Simulation summary

CrB-type VB was studied in r²SCAN, where its E_f equals -0.92 eV per atom. When VB (Cmcm) is measured, the formation enthalpy is -138.49 kJ/mol (298 K). Within HSE, MoTl2F5 (C2/c, no. 15) is found to have an E_f of -2.21 eV per atom. Within r²SCAN, Mn3SnGe2 (P6/mmm) is found to have an E_f of -0.07 eV per atom. Within OFR2, Fe3Cr (Pm-3m, no. 221) is found to have an E_f of 0.09 eV per atom.